Calculated properties

## bismuth aluminum hafnium oxide (BiAlHfO5) (#2), temperature: 300
Boltzmann equation in PET-MAD, on a structure that the potential relaxed and DFT didn't results
share of the lattice thermal conductivity that is tunnelling between modes at 300 K by the Boltzmann equation in a learned potential: 13.10 %
share of the heat-carrying phonons' scattering that is by four-phonon collisions at 300 K by the Boltzmann equation in a learned potential: 8.8 %
free path beyond which half of the heat is carried at 300 K by the Boltzmann equation in a learned potential: 22.0 nm
lattice thermal conductivity along a at 300 K by the Boltzmann equation in a learned potential: 3.07 W/(m K)
lattice thermal conductivity along b at 300 K by the Boltzmann equation in a learned potential: 2.97 W/(m K)
lattice thermal conductivity along c at 300 K by the Boltzmann equation in a learned potential: 2.62 W/(m K)

## cesium copper selenide (CsCu3Se3) (#193)
r²SCAN+rVV10 results
contrast of the reflectance between polarisations at 633 nm: 52 points

## platinum tin sulfide (PtSnS) (#29), temperature: 300
r2SCAN meta-GGA results
lattice thermal conductivity in its best direction at 300 K by the Boltzmann equation in r2SCAN: 15.07 W/(m K)
mean lattice thermal conductivity with one isotope of each element at 300 K by the Boltzmann equation in r2SCAN: 13.86 W/(m K)
share of the heat-carrying phonons' scattering that is by four-phonon collisions at 300 K by the Boltzmann equation in r2SCAN: 4.9 %
free path beyond which half of the heat is carried at 300 K by the Boltzmann equation in r2SCAN: 119.2 nm
lattice thermal conductivity along a at 300 K by the Boltzmann equation in r2SCAN: 13.44 W/(m K)
lattice thermal conductivity along b at 300 K by the Boltzmann equation in r2SCAN: 11.50 W/(m K)

## Co3GeSi5 (#156)
DFT (PBEsol) results
energy of formation: -0.50 eV per atom

## hafnium boride (HfB12) (#225)
r2SCAN meta-GGA results
bulk modulus: 242 GPa

## titanium niobium telluride (TiNbTe4) (#13)
r²SCAN+rVV10 results
remark: the magnetic order is undecided
largest atomic moment: 0.52 μB
magnetisation: 0.06 T
size of the spin polarisation at Fermi level: 14 %
lead of parallel spins over the best other order: 0.0 meV per magnetic atom

## rubidium zinc antimonide (Rb2Zn5Sb4) (#63)
HSE06 hybrid DFT results
theoretical least direct gap: 0.60 eV
theoretical band gap with spin-orbit coupling: 0.00 eV
density: 5.48 g/cm³
energy above competing phases: -8 meV/atom

## Li5Ge3Sb (#38)
r2SCAN meta-GGA results
density: 3.95 g/cm³
energy above competing phases: 254 meV/atom
cohesive energy: 2.66 eV/atom
states at Fermi level: 0.28 per eV per atom

## Heusler Fe2TiSn (Fm-3m)
HSE06 hybrid DFT results
theoretical band gap: 0.00 eV

## LaCu2CmO4 (#166), temperature: 300, grain: 50
Boltzmann equation in the hybrid HSE06 results
remark: without scattering by spins
mean lattice thermal conductivity at 300 K by the Boltzmann equation in HSE06: 10.65 W/(m K)
lattice thermal conductivity in its worst direction at 300 K by the Boltzmann equation in HSE06: 9.17 W/(m K)
ratio of the best direction's lattice thermal conductivity to the worst's at 300 K by the Boltzmann equation in HSE06: 1.48
mean lattice thermal conductivity in HSE06 at 300 K in grains of 50 nm: 4 W/(m K)

## D022 TaNi3 (#139), (111) surface, no spin
r2SCAN meta-GGA results
work function: 4.48 eV

## Ni5Be4Si4 (P-43m)
anisotropic Eliashberg theory in r²SCAN results
superconducting temperature by anisotropic Eliashberg theory in r2SCAN: 6.9 K

## Ca3Ta4O12F2 (R-3m)
r2SCAN meta-GGA results
net moment: 0.00 μB per atom

## MoSi2-type FeAl2 (#139)
r2SCAN meta-GGA results
theoretical band gap: 0.00 eV

## Sc3Ni2AuSiSb2 (#156)
r²SCAN with the gap of HSE06, with independent particles results
film's extinction coefficient k at 365 nm: 2.41
film's refractive index n at 365 nm: 3.39

## Ba2Pb(TeO3)3 (P3), (11-20) surface
r²SCAN+rVV10 results
surface energy: 0.30 J/m²